First-principles data

gas-phase reaction WF5(NEtMe) → WF5 + NEtMe; CCSD(T)//PBE0-D3(BJ) (remark: not checked against measurements); bond dissociation enthalpy at 298 K 317.7 kJ/mol
amorphous In-Ga-Zn-O (In:Ga:Zn = 10:1:1), O atom (neighbours In at 2.07 Å (which has 5 O), In at 2.14 Å (6 O), In at 2.15 Å (5 O), In at 2.19 Å (6 O)), sample 1, generated by quenching, no defect introduced; LAK ΔSCF on r2SCAN geometries (remark: not checked against measurements; a learned potential made the glass); O 1s core-level binding energy shift relative to the O average in the defect-free film -0.10 eV
clean Ru(0001) surface, Si atom (in C4H12N2Si; bonded to 2 N, and to 2 Ru of the surface) of reacted SiH2(NMe2)2 (split into C4H13N2Si (on Ru) and H (on Ru)), coverage = 0.99/nm2; PBEsol ΔSCF on r2SCAN+rVV10 geometries (remark: not checked against measurements; other products may be lower); core-level Si 2p3/2 binding-energy shift (relative to Si bonded to 2 H and 2 N in gaseous SiH2(NMe2)2, after adding the adsorbate-free surface's work function) -1.00 eV
non-crystalline SiCN hydrogenated to 39 at.% H (cell formula Si36N22C28H54), reaction Si-N + HBr → Si-Br + H-N of one molecule with one Si-N bond, one typical scissile bond of 1.76 Å, first coordination shell of the attacked Si: 1 H, 1 N, 2 C, of the leaving N: 3 Si at 106° and 117° from the bond; r2SCAN+rVV10 (remark: the glass is a bond-switching model; the highest of 2 saddles; rough, as the saddle's unstable mode wasn't resolved); zero-point energy correction to the transition-state energy relative to the free gas and the empty glass 0.04 eV
α-cristobalite SiO2(101) with 4.9 NH2 per nm², band of the symmetric N-H stretch of NH2 bonded to Hf and Si (one mode per cell) at the reacting site after the step N-H* + HfCl4 → N-HfCl3* + HCl, 1.6 nm² cell; r2SCAN+rVV10 (remark: not checked against measurements; one of several forms of this termination; the product may have lower forms); IR intensity per cell with the field normal to the surface 1.0 km/mol
diamond cubic Si, defect pair of substitutional Au and an interstitial F atom, spin-polarized, total moment 2 μB at charge state 0 and 1 μB at charge state -1; HISS (remark: it has rearranged away from the named sites; the spin is unsure; one vibration describes it poorly; from an extrapolated curve; such barriers missed their lab check, and real ones can be far lower); classical activation energy for electron capture at charge 0, from the CC diagram 0.10 eV
an extra P atom in amorphous W2N, relaxed from the largest voids, mean over sites; RPBE on r2SCAN geometries (remark: not checked against measurements; a learned potential made the glass; the glass settled further at some sites); solution energy relative to bulk P -0.60 eV
beta-Si3N4 (space group P6_3/m), defect pair of B replacing Si and a N vacancy, charge +1, spin 1/2, on the N site with 3 Si at a mean 1.73 Å, about Cs symmetry, nucleus: N with 3 Si at 1.73 to 1.75 Å, 3.36 Å from the atom with the most spin, mean of 2 alike; PBEsol on HSE06 geometries (remark: this charge is never the stable one); isotropic part of the nitrogen-14 hyperfine tensor 0.72 MHz; ¹⁴N anisotropic hyperfine constant b (A∥ = a + 2b) 1.00 MHz; quadrupolar coupling constant C_Q for nitrogen-14 -1.81 MHz; integrated spin magnetization in the atom's Voronoi volume 0.025 electrons
gaseous VI; ωB97M-V//PBE0-D3(BJ); energy of the broken-symmetry triplet relative to the quintet 60.9 kJ/mol
clean W(110) surface, full inhibitor layer of methanesulfonic acid (bound by MeSO3H → CH3SO3* + ½ H2), 6.1 molecules per nm² in a 1.48 nm² surface cell; r2SCAN+rVV10; work function (WF) 3.09 eV
the reaction CH3N* → CH3* + N* on Si-terminated MnP-type RhSi(011) (axes b < a < c); RPBE//rev-vdW-DF2; activation energy from the adsorbed reactant 2.28 eV
non-crystalline In-Ga oxide of metal composition In:Ga = 1:2, Ga atom (bonded to 6 O; 3.91 Å from the defect) at interstitial H (charge -1; as H on metal; nearest metals In at 1.8 Å, Ga at 1.9 Å, Ga at 3.2 Å, In at 3.3 Å and Ga at 3.7 Å); LAK on r2SCAN geometries (remark: such values missed their lab check; a learned potential made the glass; usually not the lowest form at this charge); NQCC C_Q for Ga-71 -20.3 MHz